Calculated properties

We ran LDA on the neutral Zr vacancy in tetragonal zirconium trialuminide (supercell of 40 atoms, under aluminum-rich conditions) (remark: doubtful: it includes the strain energy of another functional's geometry) and found that its formation energy is 0.9 eV.